First-principles data

We ran LDA on the Ti_Y defect (site 2 of 2) in YSi₃ [I4/mmm] (12.5% Ti doping) and found that its D(E) averaged from about 0.4 eV below to about 0.4 eV above E_F is 0.415 states/eV per atom.